- Mg4Se3S [R3m], interstitial Li: the study of a defect (r²SCAN+rVV10, against HSE06's band edges) defect formation energy for a midgap Fermi level, minimized over the allowed atomic chemical potentials -0.57 eV, midgap interstitial formation energy E_form relative to the elemental phase -1.23 eV
- ZnIn2SnP4 [I-42m, #121], indium-site palladium (Pd_In): the study of a defect (r²SCAN, against HSE06's band edges) defect formation energy for a midgap Fermi level, minimized over the allowed atomic chemical potentials 2.24 eV
- InGa3N4 [Cm], Zn on Ga's site: the study of a defect (r²SCAN, against HSE06's band edges) defect formation energy for a midgap Fermi level, minimized over the allowed atomic chemical potentials 0.85 eV
- ordered In0.75Ga0.25P [P-43m, #215], indium-site silver (Ag_In): the study of a defect (r²SCAN, against HSE06's band edges) defect formation energy for a midgap Fermi level, minimized over the allowed atomic chemical potentials 1.66 eV